First-principles data

PbBi2Nb2O9 (I4/mmm); a calculation of effective masses (r²SCAN on HSE06's structure, without spin-orbit coupling) (remark: or more); maximum directional electron effective mass: 50 m₀; effective hole mass m_h* along the direction of largest mass: 50 m₀